Simulation summary

PW91 predicts that an atomically thin sheet of ordered CrBr0.5Cl2.5 (remark: doubtful: the cell and its end members may not have kept one structure) has an alloy formation energy referenced to the corresponding CrCl3 and CrBr3 sheets of 2.025 meV/atom.
r²SCAN gives an atomically thin sheet of CrBr2Cl (remark: doubtful: it includes the strain energy of another functional's geometry) an alloy formation energy referenced to the corresponding CrCl3 and CrBr3 sheets of 2.826 meV/atom.